1. amorphous HfO2 surface with an OH density of 6.7 nm⁻², HfCl4 adsorbed on a full inhibitor layer of 1-hexyne (bound by BuCCH + OH* → C6H9* + H2O; 5.0 per nm²), less one molecule per cell,, surface cell area 1.19 nm²: r²SCAN+rVV10 (remark: not checked against measurements; it binds more strongly between the inhibitors; one patch of a glass that a learned potential made) molecular adsorption energy (negative if bound) -0.60 eV
2. Cu (110), bare, tricarbonyl(trimethylenemethane)ruthenium adsorbed on a full inhibitor layer of aniline (bound by aniline → C6H6N* + ½ H2; 3.7 per nm²), less one molecule per cell,, surface cell area 1.08 nm²: rev-vdW-DF2//r²SCAN+rVV10 (remark: not checked against measurements) molecular adsorption energy (negative if bound) -0.55 eV
3. amorphous SiO2 with 4.1 OH per nm², HfCl4 adsorbed on a full inhibitor layer of octylphosphonic acid (bound by OctPO3H2 + OH* → PC8H18O3* + H2O; 4.1 per nm²), less one molecule per cell,, 1.45 nm² cell: r²SCAN+rVV10 (remark: not checked against measurements; it binds more strongly between the inhibitors; one patch of a glass that a learned potential made; the reference layer relaxed to a lower form; the slab has a lower form) molecular adsorption energy (negative if bound) -0.66 eV
4. TiN(100) (clean surface), tricarbonyl(trimethylenemethane)ruthenium adsorbed on a full inhibitor layer of benzoic acid (bound by PhCOOH → C7H5O2* + ½ H2; 5.6 per nm²), surface cell area 1.78 nm²: rev-vdW-DF2//r²SCAN+rVV10 (remark: not checked against measurements) molecular adsorption energy (negative if bound) -0.33 eV
5. bare Ru(0001), RuO4 adsorbed on a full inhibitor layer of 1-octanethiol (bound by OctSH → C8H17S* + ½ H2; 5.7 per nm²), less one molecule per cell,, 1.57 nm² cell: r²SCAN+rVV10 (remark: not checked against measurements; the reference layer relaxed to a lower form) molecular adsorption energy (negative if bound) -4.20 eV
6. W (110), bare, H2 adsorbed on a full inhibitor layer of C6H6 (bound by C6H6 → C6H5* + ½ H2; 2.7 per nm²), surface cell area 1.48 nm²: rev-vdW-DF2//r²SCAN+rVV10 (remark: r2SCAN+rVV10 missed its lab check on layers' densities and losses) molecular adsorption energy (negative if bound) -0.08 eV
7. Si(100)-(2×1), with one Cl on each dimer atom, (1-ethyl-1,4-cyclohexadiene)(ethylbenzene)ruthenium adsorbed, 1.18 nm² cell: rev-vdW-DF2//r²SCAN+rVV10 (remark: not checked against measurements; an electron probably moves on adsorption; crowded by its periodic images) molecular adsorption energy (negative if bound) -0.68 eV
8. β-Si3N4(0001) terminated with 6.0 Cl/nm² and 6.0 NH/nm², tricarbonyl(2,3-dimethylbutadiene)ruthenium adsorbed, surface cell area 1.50 nm²: r²SCAN+rVV10 (remark: not checked against measurements) molecular adsorption energy (negative if bound) -0.48 eV